DFT results

According to r2SCAN+U, monoclinic TiKF4 [P21/m] has a maximum altermagnetic splitting ΔE_max of 0.00 eV, a mean altermagnetic band splitting of 0.001 eV and an E(lowest non-altermagnetic order) − E(lowest altermagnetic order) of 0.0 meV per magnetic atom.